HSE06 predicts that zinc substituting for arsenic in La<sub>2</sub>Pt<sub>3</sub>As (space group Fmmm) (1 in 6) has a substitution energy of 1.65 eV.